Simulation summary

methylated amorphous SiO2 (a model of SiOCH), with 2.8 Si-CH3 and 1.4 OH per nm², inhibitor layer of acetylacetone (enol) (bound by Hacac + OH* → C5H7O2* + H2O), 1.45 nm² cell / ωB97M-V//r2SCAN+rVV10 (remark: r2SCAN+rVV10 missed its lab check on layers' densities and losses; another form might fill its gaps; one patch of a glass that a learned potential made; the slab may have a lower form; this layer may not form) / saturation coverage (until sites run out or further molecules gain over 0.8 eV less than the first): 0.7 molecules per nm²
clean Co(0001), inhibitor layer of acetylacetone (enol) (bound by Hacac → C5H7O2* + ½ H2), 1.47 nm² periodic slab model / rev-vdW-DF2//r2SCAN+rVV10 (remark: r2SCAN+rVV10 missed its lab check on layers' densities and losses) / saturation coverage (until sites run out or further molecules gain over 0.9 eV less than the first): 2.7 molecules per nm²
bare TiN(100) surface, inhibitor layer of (diethylamino)trimethylsilane (bound by SiMe3(NEt2) → SiC7H18N* + ½ H2), 1.78 nm² periodic slab model / RPBE//r2SCAN+rVV10 (remark: r2SCAN+rVV10 missed its lab check on layers' densities and losses; this layer may not form) / saturation coverage (until sites run out or further molecules gain over 0.5 eV less than the first): 1.7 molecules per nm²
amorphous Si3N4 with F and NH surface densities of 4.3 and 4.3 nm⁻², respectively, inhibitor layer of butanethiol (bound by BuSH → C4H9S* + H*, opening a bond of the surface), 1.16 nm² periodic slab model / rev-vdW-DF2//r2SCAN+rVV10 (remark: r2SCAN+rVV10 missed its lab check on layers' densities and losses; one patch of a glass that a learned potential made; sensitive to the site; the slab has a lower form; this layer may not form) / saturation coverage (until sites run out or further molecules gain over 1.1 eV less than the first): 1.7 molecules per nm²